Computed values

A nearest-neighbor B$_{N}$–N$_{B}$ pair in hexagonal BN (at the measured lattice, charge +1, spin 1/2, about Cs symmetry, nucleus: B with 3 N at 1.37 to 1.45 Å, 1.45 Å from the atom with the most spin) was studied in PBEsol on HSE06 geometries, where its ¹¹B Fermi contact term A$_{iso}$ equals -6.38 MHz, its b(¹¹B) (A∥ = a + 2b) equals -1.32 MHz, its ¹¹B quadrupolar coupling constant C$_Q$ equals 3.40 MHz and its N↑ − N↓ in the atom's Voronoi cell equals 0.016 electrons.
A nearest-neighbor B$_{Al}$–Zr$_{Al}$ pair in wurtzite AlN (P6$_3$mc) (charge 0, spin 1/2, about C1 symmetry, nucleus: B with 4 N at 1.59 to 1.72 Å, part of the defect, 3.15 Å from the atom with the most spin) was studied in DFT-HSE06 (remark: in a test radical the isotropic part was over 25% off the all-electron value), where its ¹¹B Fermi contact term A$_{iso}$ equals 32.4 MHz and its b(¹¹B) (A∥ = a + 2b) equals 1.91 MHz.